r2SCAN+rVV10 + harmonic transition-state theory on rescaled r2SCAN geometries and vibrations predicts that interstitial O (O_{i}) diffusion in cubic HfN (space group No. 225) (remark: not checked against measurements; most of the impurity would be trapped at vacancies, so a measured diffusivity would be lower) has a base-10 logarithm of the diffusivity D (m²/s) at 100 °C of -39.1, a base-10 logarithm of the diffusivity D (m²/s) at 400 °C of -24.2, a base-10 logarithm of the diffusivity D (m²/s) at 800 °C of -17.3, a diffusion activation energy Q (from the slope of the Arrhenius plot at 400 °C) of 2.48 eV and a common logarithm of the diffusion frequency factor D₀ in m²/s at 400 °C of -5.7. r2SCAN + harmonic transition-state theory predicts that interstitial C (C_{i}) diffusion in tetragonal TiAl (space group No. 123) (direction of maximum diffusivity, which lies in the (001) plane) (remark: not checked against measurements; run without spin, though r2SCAN would give the crystal moments; reaching this path from the most stable site may cost more) has a base-10 logarithm of the diffusivity D (m²/s) at 100 °C of -40.1, a base-10 logarithm of the diffusivity D (m²/s) at 400 °C of -24.9, a base-10 logarithm of the diffusivity D (m²/s) at 800 °C of -17.7, a diffusion activation energy Q (from the slope of the Arrhenius plot at 400 °C) of 2.56 eV and a common logarithm of the diffusion frequency factor D₀ in m²/s at 400 °C of -5.7. RPBE + harmonic transition-state theory predicts that interstitial O (O_{i}) diffusion in cubic Ni (space group No. 225) (FM) (remark: this method missed its lab check on diffusivities) has a base-10 logarithm of the diffusivity D (m²/s) at 100 °C of -14.7, a base-10 logarithm of the diffusivity D (m²/s) at 400 °C of -11.0, a base-10 logarithm of the diffusivity D (m²/s) at 800 °C of -9.3, a diffusion activation energy Q (from the slope of the Arrhenius plot at 400 °C) of 0.62 eV and a common logarithm of the diffusion frequency factor D₀ in m²/s at 400 °C of -6.4. RPBE + harmonic transition-state theory on rescaled r2SCAN geometries and vibrations predicts that Cl migration by the interstitial mechanism in RhAl (space group Pm-3m) (remark: not checked against measurements; the small cell strains the interstitial, raising its energy; the small cell strains the saddle, raising its energy; most of the impurity would be trapped at vacancies, so a measured diffusivity would be lower) has a base-10 logarithm of the diffusivity D (m²/s) at 100 °C of -11.8, a base-10 logarithm of the diffusivity D (m²/s) at 400 °C of -9.6, a base-10 logarithm of the diffusivity D (m²/s) at 800 °C of -8.6, a diffusion activation energy Q (from the slope of the Arrhenius plot at 400 °C) of 0.36 eV and a common logarithm of the diffusion frequency factor D₀ in m²/s at 400 °C of -6.9.